DFT-r2SCAN predicts that triclinic TiGeF6(1-10) surface in P-1, No. 2 has a surface energy of 0.23 J/m2.